DFT results

We ran SCAN+rVV10 on CaC12 (space group P6/mmm) (remark: doubtful: it includes the strain energy of another functional's geometry) and found that its E$_f$ is -0.1 eV/atom.